compound & space group & functional & remark & energy of formation [eV/atom] \\
\hline
tetragonal Sc$_5$Ag$_4$Al & P4/mmm & LDA & - & -0.4 \\
trigonal Cd$_6$Rh$_2$Pt & P-3m1 & HSE06 & doubtful: it includes the strain energy of another functional's geometry & -0.2 \\
C12H12Cl4AgN2 & P-1 & HSE06+D3(BJ) & doubtful: it includes the strain energy of another functional's geometry & -0.2 \\
tetragonal MnFeHfSi$_2$ & I-4m2 & HSE06 & doubtful: it relaxed to a cell whose proportions differ from the given one's by over 8% & -0.5 \\
hexagonal MoCu$_3$Co$_2$ & P-6m2 & vdW-DF-C09 & doubtful: it includes the strain energy of another functional's geometry & 0.3 \\
tetragonal MgGa$_2$Te$_4$ & I422 & r2SCAN+D3(BJ) & doubtful: it includes the strain energy of another functional's geometry & -0.4 \\
trigonal Sn$_2$PtTe$_6$ & P-3m1 & r2SCAN+rVV10 & - & -0.2 \\
orthorhombic TaZr$_2$TiN$_2$ & Amm2 & r²SCAN & - & -1.3 \\
tetragonal Zr$_2$TiSi$_2$ & P4/mbm & r²SCAN & - & -0.9 \\
K2InBiI6 & R3 & r²SCAN & - & -1.1 \\
ZnAl2SnN4 & I-42m & LDA & - & -0.9 \\
triclinic Zn$_2$HgSe$_3$ & P1 & HSE06 & - & -0.5 \\